Calculated properties

According to r2SCAN+D3(BJ)-ATM+SOC, Hg₄CdSe₂STe₂ in Cm (remark: doubtful: it includes the strain energy of another functional's geometry) has an energy of mixing from CdHg4Se3Te2 and CdHg4S3Te2 in the Cm structure of 2.572 meV/atom.